Calculations on a neutral Te vacancy in a sheet of Ti2SiAsTe2 (24-atom cell) with vdW-DF-cx (remark: doubtful) yield a work function of 4.66 eV.
With r2SCAN, we obtain for the (100) surface of Au-Ag-Sn-Bi compound Au$_{2}$Ag$_{2}$SnBi (I4mm) (8.3 Å slab) a work function of 4.26 eV.